First-principles data

* AlZnPd₃Ca (space group P2/m), at the lattice parameters of CaNi₃ZnAl: PET-OMat-S (machine-learned potential) lowest optical phonon at the zone centre (negative if imaginary) 48.86 cm⁻¹